Within r2SCAN, CaY2PuN4 (P2/m, monoclinic) is found to have a closest Pu–N contact distance of 2.30 Å, a closest Y–N contact distance of 2.38 Å and a closest Ca–N contact distance of 2.47 Å. Cs2PSe5 (P-1, triclinic) was studied in r²SCAN+rVV10, where its closest P–Se contact distance equals 2.17 Å, its nearest-neighbour spacing d(Se–Se) equals 2.31 Å and its closest Cs–Se contact distance equals 3.60 Å. Within r2SCAN, ordered Mg0.5Zn0.5Al (I4/mmm, tetragonal) is found to have a nearest-neighbour spacing d(Al–Al) of 2.84 Å and a closest Mg–Zn contact distance of 2.84 Å. Y4Ta2Al3C3 (C2/c, monoclinic) was studied in r2SCAN, where its closest Ta–C contact distance equals 2.13 Å, its closest Y–C contact distance equals 2.49 Å and its nearest-neighbour spacing d(Al–Al) equals 2.61 Å.